{"compound": "an α-In2Se3-type monolayer of GaInSeTe2 (Te-Ga-Se-In-Te from the bottom)", "system": "relaxed from a polar start, fourfold metal below and sixfold above", "method": "r²SCAN+rVV10", "remark": "not checked against measurements", "Ga-Se distance (Ga with 4 neighbors) [Å]": 2.33, "Ga-Te distance (Ga with 4 neighbors) [Å]": 2.69, "In-Te distance (In with 6 neighbors) [Å]": 2.84, "In-Se distance (In with 6 neighbors) [Å]": 2.91}
{"compound": "monolayer GaInSe2Te in the α-In2Se3 structure (bottom to top: Se-Ga-Te-In-Se)", "system": "polar form: fourfold metal down, structure: reversed, fourfold metal up, lattice of the polar form", "method": "r²SCAN+rVV10", "remark": "not checked against measurements", "Ga-Se distance (Ga with 6 neighbors) [Å]": 2.60, "Ga-Te distance (Ga with 6 neighbors) [Å]": 2.89, "In-Se distance (In with 4 neighbors) [Å]": 2.64, "In-Te distance (In with 4 neighbors) [Å]": 2.72}